- gas-phase dissociative ionization e⁻ + Al(tBu)2 → Al(tBu) + tBu⁺ + 2 e⁻: PBE0-D3(BJ)//ωB97X-D3(BJ) (remark: not checked against measurements) 0 K thermochemical threshold energy 8.08 eV